Simulation summary

Formula; Space group; System; Theory; Result
tetragonal Hf2Ge; I4/mcm, No. 140; +1.5% equibiaxial strain in (001); SevenNet-l3i5 (machine-learned potential); "E_strained − E_unstrained 6.729 meV atom⁻¹; average in-plane stress (σxx + σyy)/2 (tensile > 0) 3.655 GPa"
rock salt TiN; Fm-3m, No. 225; uniaxial strain ε = +1% along [111]; GFN1-xTB (tight binding); "E_strained − E_unstrained 0.885 meV atom⁻¹; applied uniaxial stress (σ > 0 for tension) 2.638 GPa"
Ca3BN3; P4/mmm; -1.2% biaxial strain in the (001) plane; PBE+rVV10L; "E_strained − E_unstrained 2.517 meV atom⁻¹; average in-plane stress (σxx + σyy)/2 (tensile > 0) -2.254 GPa"
zinc-blende ZnSe; F-43m; +0.8% biaxial strain in the (001) plane; Stillinger-Weber (force field); "E_strained − E_unstrained 0.841 meV atom⁻¹; average in-plane stress (σxx + σyy)/2 (tensile > 0) 0.745 GPa"
rutile ZnF2; -; +1% equibiaxial strain in (001); PBEsol+D3; "E_strained − E_unstrained 0.796 meV atom⁻¹; average in-plane stress (σxx + σyy)/2 (tensile > 0) 1.074 GPa"
rutile-type SiO2; -; uniaxial strain ε = -2% along [110]; PET-MAD-S 1.6 (machine-learned potential); "E_strained − E_unstrained 5.793 meV atom⁻¹; applied uniaxial stress (σ > 0 for tension) -12.33 GPa"
alpha-GeTe; -; uniaxial strain ε = -2% along [1-100]; r2SCAN; "E_strained − E_unstrained 2.414 meV atom⁻¹; applied uniaxial stress (σ > 0 for tension) -1.361 GPa"
Ti2AlC MAX phase; -; +2% equibiaxial strain in (0001); CHGNet 0.3.0 (machine-learned potential); "E_strained − E_unstrained 6.344 meV atom⁻¹; average in-plane stress (σxx + σyy)/2 (tensile > 0) 3.251 GPa"
trigonal MgZnO2; P3m1, No. 156; +4.5% [0001] uniaxial strain, lateral dimensions fixed; PBEsol+D3; "E_strained − E_unstrained 11.18 meV atom⁻¹; applied uniaxial stress (σ > 0 for tension) 6.753 GPa"
cubic GaAs; -; -1.5% [110] uniaxial strain, lateral dimensions fixed; PBE; "E_strained − E_unstrained 2.260 meV atom⁻¹; applied uniaxial stress (σ > 0 for tension) -1.898 GPa"
Cu2O; Pn-3m; -1.5% biaxial strain in the (001) plane, other dimensions held; rigid-ion Morse (force field); "E_strained − E_unstrained 4.228 meV atom⁻¹; average in-plane stress (σxx + σyy)/2 (tensile > 0) -3.629 GPa"
O3-type NaCoO2; -; +1% biaxial strain in (0001), no Poisson relaxation; r2SCAN; "E_strained − E_unstrained 2.452 meV atom⁻¹; average in-plane stress (σxx + σyy)/2 (tensile > 0) 4.354 GPa"